[r2SCAN shifted to the HSE06 gap] Cs2 Ga1 H3 O14 P4 (No. 14): static refractive index n(0) = 1.56, electronic dielectric constant = 2.43, refractive index at 589 nm = 1.57, Δn (long-wavelength limit) = 0.020, optical anisotropy Δn (589 nm) = 0.020, Abbe number = 81